* Sr2Sb (I4/mmm): DFT-r2SCAN plasmonic quality −ε1/ε2 at 633 nm 0.00, reflectance at 633 nm 26 %, transmittance of daylight through a film 10 nm thick 57 %